Simulation summary

TiN (space group P6̄m2) / HSE06 (remark: without LO-TO splitting) / maximum zone-center phonon frequency (no LO-TO splitting) 503 1/cm
CaMg3H4N4 (space group P2) / PBEsol+D3(BJ) (remark: without LO-TO splitting) / maximum zone-center phonon frequency (no LO-TO splitting) 3149 1/cm
InAl₄As₃Bi₂ (space group Imm2) / PET-OMAD-S (machine-learned potential) (remark: without LO-TO splitting) / maximum zone-center phonon frequency (no LO-TO splitting) 340 1/cm
Mg3CdO4 (space group Cmmm), at 5 GPa / PBEsol (remark: without LO-TO splitting) / maximum zone-center phonon frequency (no LO-TO splitting) 592 1/cm
YNi₆P₄ (space group P6̄m2) / PBEsol (remark: without LO-TO splitting) / maximum zone-center phonon frequency (no LO-TO splitting) 382 1/cm
TiMo₂Ru (space group F4̄3m), under 9 GPa / N12 (remark: without LO-TO splitting) / maximum zone-center phonon frequency (no LO-TO splitting) 247 1/cm
ordered GaP₀.₈Sb₀.₂ (space group I4̄m2), constrained to the Ga₅As₄Sb lattice / GFN1-xTB (tight binding) (remark: without LO-TO splitting) / maximum zone-center phonon frequency (no LO-TO splitting) 305 1/cm
In₂GaAl₂Sb₅ (space group Imm2) / r2SCAN (remark: without LO-TO splitting) / maximum zone-center phonon frequency (no LO-TO splitting) 323 1/cm
NaAgF₆ (space group R3̄) / PBEsol (remark: without LO-TO splitting) / maximum zone-center phonon frequency (no LO-TO splitting) 623 1/cm
RbKS₅ (space group Cm), under 4.5 GPa / PBEsol (remark: without LO-TO splitting) / maximum zone-center phonon frequency (no LO-TO splitting) 476 1/cm
Al₂In₂PAsSb₂ (space group Fmm2), +2% [100] uniaxial strain, lateral dimensions fixed / HSE06 (remark: without LO-TO splitting) / maximum zone-center phonon frequency (no LO-TO splitting) 349 1/cm
KLiHgF6 (space group P312) / PBEsol (remark: without LO-TO splitting) / maximum zone-center phonon frequency (no LO-TO splitting) 452 1/cm